Q: What does DFT-r2SCAN give for Mn1 Sc2 Si2 Ti1 (001) (P-4m2) (thickness t = 7.0 Å) (remark: doubtful)?
A: The DOS within ~0.2 eV of EF is 0.563 states/eV per atom, the degree of spin polarisation around EF is -2.10 % and the largest atomic spin magnetic moment is 3.029 μB.